Simulation summary

According to r²SCAN, Y₂Pt₄InGe₃ in P4̄m2 has an interband part of Im ε(ω) at a photon energy of 3 eV of 9.6 and an interband part of Im ε(ω) at a photon energy of 5 eV of 8.2.
According to r²SCAN, Ti₂Ni₂PdPtAl₂ in P4̄m2 has a principal EFG component Vzz at the Ti site of 0.83 ×10²¹ V/m², a (Vxx − Vyy)/Vzz at the Ti site of 0.80, an absolute value of eQV_zz/h at the titanium nucleus of 4.98 MHz, a Ti NQR frequency ν_NQR (highest line) of 0.994 MHz, a principal EFG component Vzz at the Pd site of -0.36 ×10²¹ V/m² and a (Vxx − Vyy)/Vzz at the Pd site of 0.00.
According to r²SCAN, C36 HfZn2 in P63/mmc has a bulk modulus of 122 GPa.
At the r²SCAN level, BaIr₂P₂ in P3₂21 shows a principal EFG component Vzz at the Ba site of 6.67 ×10²¹ V/m², a (Vxx − Vyy)/Vzz at the Ba site of 0.66, an absolute value of eQV_zz/h at the barium nucleus of 38.0 MHz, a Ba NQR frequency ν_NQR (highest line) of 20.4 MHz, a principal EFG component Vzz at the P site of -2.01 ×10²¹ V/m² and a (Vxx − Vyy)/Vzz at the P site of 0.58.
At the r²SCAN level, BaRuIrP₂ in I4̄m2 shows a number of electrons in occupied 5p states per Ba atom of 6.0, a centre of gravity of the occupied Ba 5p states with respect to the Fermi energy of -14.35 eV, a number of electrons in occupied 4d states per Ru atom of 7.4, a centre of gravity of the occupied Ru 4d states with respect to the Fermi energy of -3.22 eV, a number of electrons in occupied 5d states per Ir atom of 7.9 and a centre of gravity of the occupied Ir 5d states with respect to the Fermi energy of -4.05 eV.
At the r2SCAN+rVV10 level, GaTeF in Pm shows a conduction-band effective mass along b of 0.14 m_e, an electron effective mass at 8° from [101̄] of 1.8 m_e and an electron effective mass at 5° from [101] of 2.2 m_e.
According to r²SCAN, YNb₂Ru₂ in I4/mmm has a G-modulus of 41.3 GPa, a tensile modulus of 114 GPa, a Poisson ratio (ν) of 0.38, a calculated density of 7.91 g cm⁻³, a bulk modulus −V(∂P/∂V) of 157 GPa and an elastic anisotropy (universal index) of 0.50.
According to r²SCAN, V₄Rh₄Ir₅ in I4/m has an electronic DOS at the Fermi energy of 0.83 per eV per atom.
At the r2SCAN+U shifted to the HSE06 gap level, K2Co3ScF12 in C2/m shows a zero-frequency electronic refractive index of 1.51, a high-frequency dielectric constant ε∞ of 2.29, a n(589 nm) of 1.55, a long-wavelength Δn of 0.128, a birefringence at 589 nm of 0.219 and a direct absorption onset at α = 1 μm⁻¹ of 1.91 eV.
At the r²SCAN level, CaCuZn in Imm2 shows an interband part of Im ε(ω) at a photon energy of 3 eV of 5.9 and an interband part of Im ε(ω) at a photon energy of 5 eV of 3.5.
According to r2SCAN+rVV10, Y₂AlTe in Cmcm has a λ at the reflectance dip of 400 nm and a dip reflectance of 28 %.
According to HSE06, (NH₄)₄Rh(NO₃)Cl₆ in R32 has a calculated smallest valence-to-conduction band separation at the same k-point of 3.47 eV and a calculated band gap with SOC of 3.41 eV.
According to r²SCAN, CsNa₃TiO₄ in P1̄ has an average Bader charge of Cs of 0.80 e, an average Bader charge of Na of 0.86 e, an average Bader charge of Ti of 2.16 e and an average Bader charge of O of -1.39 e.
At the r²SCAN level, K₂USnO₆ in Fm3̄m shows an O NQR frequency ν_NQR (highest line) of 1.25 MHz.
At the r²SCAN level, Li₄InSbO₆ in C2 shows a mean Li Bader volume of 3.2 Å³, a mean In Bader volume of 11.2 Å³, a mean Sb Bader volume of 8.8 Å³ and a mean O Bader volume of 14.6 Å³.
According to HSE06, WAs₂ in Cmc2₁ has a calculated band gap with SOC of 0.00 eV.